First-principles data

CH$_3$OH* → CH$_3$O* + H* on Cp-precovered Ir(211) (1.6 Cp/nm²), supercell area of 1.82 nm² | harmonic transition-state theory on r²SCAN+rVV10//rev-vdW-DF2 (remark: the same calculation in rev-vdW-DF2 missed its lab check on clean surfaces' barriers; any barrier to entering the layer is left out) | log10 of the reactive sticking coefficient at 300 °C, neglecting site blocking by the layer: 0.0
Zn at the coincidence interface of Ru(0001) with N-terminated WC-type TaN(0001), one solute atom per 1.01 nm², matched at 16:13 surface cells, rotated by 13.9°, TaN strained by 2.2% and 2.2% | DFT (PBEsol) (remark: not checked against measurements; an idealized interface, with no sites tried inside the TaN) | solute segregation energy to the lowest-energy site from a substitutional site in bulk Ru (negative if bound): -0.98 eV
clean Cu(110) surface with adsorbed C6H5NH2, adsorbed without dissociation, 0.93/nm² | r²SCAN+rVV10 (remark: this method missed its lab check) | binding energy to the surface (negative if bound): -1.69 eV
wurtzite ZnO in P63mc, Al on Zn's site next to Cu on Zn's site, charge +1, spin 1/2, about Cs symmetry, nucleus: Al with 4 O at 1.77 to 1.79 Å, part of the defect, 3.28 Å from the atom with the most spin | DD-PBE0 on HSE06 geometries (remark: the isotropic part lacks core polarization) | a$_{iso}$(²⁷Al): -0.23 MHz | axial part b of the aluminum-27 hyperfine interaction (A∥ = A$_{iso}$ + 2b): 0.55 MHz